First-principles data

YNi2Si2 (space group I4/mmm) by PBEsol + Boltzmann transport (remark: the same calculation in r2SCAN missed its lab check) → phonon-limited resistivity at 373 K (along a) 26.1 μΩ cm, phonon-limited resistivity at 373 K (along c) 14.6 μΩ cm, phonon-limited resistivity at 373 K (averaged over directions) 20.7 μΩ cm
gas-phase ion-pair formation e⁻ + In(OEt) → In⁺ + OEt⁻ + e⁻ by ωB97M-V//ωB97X-D3(BJ) (remark: not checked against measurements) → thermochemical threshold energy at 0 K 7.54 eV
La2PBr2 (space group P-3m1, trigonal), r2SCAN-relaxed structure by HSE06 + Boltzmann transport with a constant mean free path (remark: the same calculation in r2SCAN missed its lab check; without dispersion, so weakly bound layers or chains may lie too far apart; so anisotropic that a polycrystal's value can lie far from the mean; numerically unsure, as it hardly conducts in one direction) → apparent carrier density from the size of the mean Hall coefficient at 295 K 1.04 ×10²² cm⁻³
Ba3Al5 (space group P6_3/mmc, hexagonal), r2SCAN-relaxed structure by DFT (r2SCAN) → product ρλ of resistivity and mean free path (constant mean free path, along a) 40.7 ×10⁻¹⁶ Ω m², product ρλ of resistivity and mean free path (constant mean free path, along c) 25.5 ×10⁻¹⁶ Ω m², product ρλ of resistivity and mean free path (constant mean free path, from the conductivity's mean over directions) 34.0 ×10⁻¹⁶ Ω m²
gaseous Ga(vinyl)2, name: divinylgallium by ωB97M-V//ωB97X-D3(BJ) → Ga 4p share of the extra electron's orbital in the relaxed anion 39 %, Ga 4s share of the extra electron's orbital in the relaxed anion 32 %, C 2p share of the extra electron's orbital in the relaxed anion 13 %, H 1s share of the extra electron's orbital in the relaxed anion 6 %, C 2s share of the extra electron's orbital in the relaxed anion 5 %, share of the extra electron's orbital in the relaxed anion that lies outside the free atoms' occupied shells 5 %
rhombohedral LaAlO3, Cu at the Al position, energetically preferred configuration in each charge state by DFT (r2SCAN) (remark: rough, as the host's stress is far from linear; not checked against measurements) → pressure coefficient of the transition level's height above the valence band (0/-1) 28 meV/GPa, pressure coefficient of the transition level's depth below the conduction band (0/-1) -34 meV/GPa
HfCl4 on clean Ta-terminated θ-TaN(0001), intact molecule, surface coverage 1.12 nm^-2 by RPA@PBEsol//r2SCAN+rVV10 (remark: not checked against measurements; partly dissociated, with a bond stretched by over 18%; the surface is metastable, as it has a lower form; at best metastable, as a reacted form is lower in r2SCAN+rVV10) → adsorption energy (negative if bound) -3.23 eV
monoclinic HfO2, complex of H in an interstitial position and N in an interstitial position, charge +1, spin 1/2, about C1 symmetry, nucleus: O with 3 Hf at 2.05 to 2.16 Å, 2.4 Å from the atom with the most spin by r2SCAN on HSE06 geometries (remark: this charge is never the stable one; in a test radical the isotropic part was over 25% off the all-electron value) → isotropic ¹⁷O hyperfine coupling a -26.6 MHz, axial ¹⁷O hyperfine coupling b (A∥ = a + 2b) -17.7 MHz
wurtzite AlN with Zn on 8.33% of the cation sites and Si on 8.33% of the cation sites, (0001) film at +3% biaxial strain, one quasi-random Al40Zn4Si4N48 cell, single domain by DFT (r2SCAN) (remark: not checked against measurements) → elastic constant C11 338 GPa, elastic constant C12 93 GPa, elastic constant C13 101 GPa, elastic constant C33 296 GPa, elastic constant C44 125 GPa
gaseous IrCl3⁺, cation of: iridium trichloride by ωB97M-V//ωB97X-D3(BJ) (remark: a ground state's spin is unsure) → ground-state spin multiplicity 2
AlCpCl2 adsorbed on Al/Co-terminated CoAl(110) by rev-vdW-DF2 (remark: this method missed its lab check on binding energies) → harmonic free energy of adsorption at 10 Pa (200 °C) -1.75 eV, harmonic free energy of adsorption at 10 Pa (300 °C) -1.44 eV, harmonic free energy of adsorption at 10 Pa (400 °C) -1.14 eV
isolated slab with 8 metal-atom layers built from bulk ferroelectric Pca21 Hf0.5Zr0.5O2 in the (110) orientation, polar axis c, Hf and Zr in alternate planes, with 1 × (3 O replaced by 2 N) on each face per 37 Å² cell by r2SCAN+rVV10 (remark: not checked against measurements) → change from the bulk in the spacing between cation layers 7 and 8 (counted from the face with the higher vacuum level) -9.3 %
Rh adatom on CsCl-structured RhAl(211) with mixed Al–Rh termination, ideal bulk-truncated surface by PBEsol + transition-state theory with r2SCAN vibrations (remark: the same calculation in r2SCAN missed its lab check on pure metals' adatoms; this ideal face wouldn't be stable in equilibrium) → log10 of the defect's own diffusion coefficient in cm²/s at 300 °C (along [01-1]) -18.8, log10 of the surface mass-transport diffusivity δD in cm³/s at 100 °C (along [01-1], stoichiometric crystal) -52.0, log10 of the surface mass-transport diffusivity δD in cm³/s at 300 °C (along [01-1], stoichiometric crystal) -36.8, log10 of the surface mass-transport diffusivity δD in cm³/s at 400 °C (along [01-1], stoichiometric crystal) -32.6
gaseous AsMe2(OEt) by PBE0-D3(BJ) → dipole moment 0.67 D, HOMO energy -6.73 eV, computed HOMO-LUMO gap 6.59 eV, zero-point energy 378.5 kJ/mol, standard entropy at 298 K 401 J/(mol K), harmonic wavenumber of the strongest infrared band 1135 cm-1
amorphous In-Ga-Zn oxide (In:Ga:Zn = 4:2:3), In atom (bonded to 6 O; 3.86 Å from the defect) at an O vacancy holding two H (charge +2; as one H on metal and a hydroxyl; the missing O was bonded to 2 In and 2 Ga; nearest metals Ga at 1.8 Å, Ga at 2.2 Å, In at 2.4 Å, In at 2.5 Å and Zn at 3.5 Å) by DFT (r2SCAN) (remark: such values missed their lab check, which had only other elements; a learned potential made the glass) → quadrupole coupling C_Q of ¹¹⁵In -237 MHz, field-gradient asymmetry η 0.35
amorphous SiO2 with a surface OH concentration of 4.1 × 10¹⁴ cm⁻², etch step (*O)SiF3 + H2O(g) → *OH + SiF3(OH)(g) (H2O breaking the last Si-O back bond; once the site has reacted with 2 HF), initial bond lengths at one Si site: Si–F 1.56, 1.57, 1.57 Å, Si–O 1.60 Å, cell area 1.45 nm² by rev-vdW-DF2//r2SCAN+rVV10 (remark: not checked against measurements; one patch of a glass that a learned potential made; one site of one small amorphous model; the surface is metastable, as it has a lower form) → adsorption energy before reaction (negative if bound) -0.48 eV, reaction energy (from the separated reactants to the separated products) 0.28 eV, reaction energy (from the separated reactants to the separated products, at the best site found) 0.08 eV, reaction energy (from the separated reactants to the adsorbed products, before desorption) -0.37 eV
InSe monolayer, free-standing, with one top-side Se point vacancy and one Al atom by HSE06+rVV10 on r2SCAN+rVV10 geometries (remark: the same calculation in r2SCAN+rVV10 missed its lab check; a lower state that displaces an atom of the sheet isn't counted) → binding energy (at its deepest site, against the free atom, positive if bound) 2.72 eV, energy relative to an adatom on the pristine sheet (at its deepest site) -1.59 eV
gas-phase dissociative electron attachment e⁻ + ZnH(OtBu) → Zn(OtBu)⁻ + H by PBE0-D3(BJ)//ωB97X-D3(BJ) (remark: not checked against measurements) → thermochemical threshold energy at 0 K 1.69 eV
slab of AlN(0001) passivated with NH2 on ¾ of its uppermost Al atoms and NH3 on the remaining ¼, at an added HF coverage of 4.0 per nm², removal of one surface atom as NH3(g), 1.00 nm² slab cell by r2SCAN+rVV10 (remark: not checked against measurements; an upper bound; the polar slab has an unscreened field) → removal energy (at the easiest site found, with any ligands taken from the surface) 0.43 eV
Cl atom loss from gaseous ZrClI to form ZrI by PBE0-D3(BJ)//ωB97X-D3(BJ) (remark: not checked against measurements; a ground state's spin is unsure) → bond dissociation energy at 0 K 5.23 eV
dissociative electron attachment to gas-phase Y(OH)3 producing Y(OH)2⁻ and OH by r2SCAN-D4//ωB97X-D3(BJ) (remark: not checked against measurements) → thermochemical threshold energy at 0 K 4.58 eV
zinc-blende Si0.5Ge0.5, complex of a vacant Si site and H in an interstitial position, an ordered alloy, charge -1, spin 1, about C3v symmetry, nucleus: Ge with 4 Si at 2.40 to 2.42 Å, 4.09 Å from the atom with the most spin, mean of 6 alike by PBEsol on HSE06 geometries (remark: the isotropic part lacks core polarization) → isotropic ⁷³Ge hyperfine coupling a -3.58 MHz, axial ⁷³Ge hyperfine coupling b (A∥ = a + 2b) -0.83 MHz
Ni3Si (space group Pm-3m, cubic), O in an interstitial position, lowest-energy site, O coordinated by 1 Si and 3 Ni, relative to gas-phase O2 by r2SCAN+rVV10 on rescaled r2SCAN geometries (remark: not checked against measurements) → solution energy (without zero-point energy) 0.94 eV, solution energy (with zero-point energy from r2SCAN) 1.01 eV
a-Si3N4 surface bearing 4.3 NH2 groups and 4.3 NH groups per nm², bis(cyclopentadienyl)dimethylhafnium adsorbed on a full inhibitor layer of butanal (bound by butanal → C4H8O*; 0.9 per nm²), 1.16 nm² periodic slab, gas held at 10 Pa by transition-state theory on HSE06-D3(BJ)//r2SCAN+rVV10 (remark: not checked against measurements; one patch of a glass that a learned potential made; the slab has a lower form; with estimated vibrations) → log10 of the equilibrium fractional coverage by the intact molecule, ignoring reactions (250 °C) -5.3
initially clean InP(110) after adsorption of 16.3 F atoms per nm², reaction F(g) → F(surface), 1.47 nm² slab cell by rev-vdW-DF2//r2SCAN+rVV10 (remark: r2SCAN+rVV10 missed its lab check on metals; a rebuilt layer, which a real surface needn't reach) → mean reaction energy (from zero up to this coverage) -4.45 eV
gaseous AlF2, name: aluminium difluoride by r2SCAN-D4//ωB97X-D3(BJ) (remark: not checked against measurements) → vertical ionization energy 9.66 eV, vertical electron affinity 1.52 eV, adiabatic electron affinity 1.78 eV, anion vertical detachment energy 2.08 eV
reaction W(CO)3(N2)(g) + e⁻ → W(CO)3⁺(g) + N2(g) + 2e⁻ by B2GP-PLYP-D3(BJ)//ωB97X-D3(BJ) (remark: not checked against measurements) → thermochemical threshold energy at 0 K 9.33 eV
a 4-layer stack of WS2 in AbA BcB AbA BcB stacking, sites lettered from the bottom, anions in capitals, doped by two symmetric gates, carriers at 300 K, atoms held fixed, steps are vacuum above minus below, each extrapolated to the plane midway between the outermost atoms by r2SCAN+rVV10 (remark: this method missed its lab check) → electrostatic potential step with 3×10¹³ holes per cm² -46.4 mV, electrostatic potential step with 1×10¹³ holes per cm² -56.8 mV, electrostatic potential step with 0.3×10¹³ holes per cm² -55.4 mV, electrostatic potential step with no carriers -53.1 mV, electrostatic potential step with 0.3×10¹³ electrons per cm² -48.6 mV, electrostatic potential step with 1×10¹³ electrons per cm² -32.8 mV
crystalline CoCl2 (space group R-3m), etch reaction CoCl2(s) + 2 NMe3(g) → CoCl2(NMe3)2(g) by HSE06-D3(BJ)//r2SCAN+rVV10 (remark: only r2SCAN+rVV10 has a lab check's verdict) → overall reaction energy per atom removed -0.26 eV
thermal ALD of Mo on Mo(321) from Mo(N(CH3)2)4, then NH3, doses: 10 Pa for 2 s then 100 Pa for 10 s, with 5 s purges by a mean-field microkinetic model on rev-vdW-DF2 (worse than guessing on published processes) (remark: this model missed its lab check; every site acts as a step edge in the model; the model has no sink for the precursor's carbon, so any that stays limits growth; saturation is unsure, as dense layers rebuild the surface; no growth of Mo, with solid C favoured; that may be false, as this functional puts deposition too far uphill) → net Mo growth per cycle (100 °C) 0.00 atoms/nm², net Mo growth per cycle (200 °C) 0.00 atoms/nm²
the gas-phase dissociative ionization e⁻ + TaBr5 → TaBr4 + Br⁺ + 2 e⁻ by PBE0-D3(BJ)//ωB97X-D3(BJ) (remark: not checked against measurements) → thermochemical threshold energy at 0 K 14.63 eV
periclase (MgO), Au at the Mg position, defect density 1e20 cm-3, +1 charge state, 2 unpaired spins, electron-phonon scattering not included by PBEsol (partly with r2SCAN force constants) + T-matrix and Boltzmann transport (remark: the same calculation in r2SCAN missed its lab check on dopants that give free carriers; leaves out scattering by the defect's spin or reorientation) → mean phonon-defect scattering rate from the mass change alone (2 THz) 14 ns⁻¹, mean phonon-defect scattering rate from the mass change alone (3 THz) 620 ns⁻¹, mean phonon-defect scattering rate from the mass change alone (4 THz) 150 ns⁻¹, mean phonon-defect scattering rate from the mass change alone (6 THz) 44 ns⁻¹, mean phonon-defect scattering rate from the mass change alone (8 THz) 25 ns⁻¹, mean phonon-defect scattering rate from the mass change alone (12 THz) 20 ns⁻¹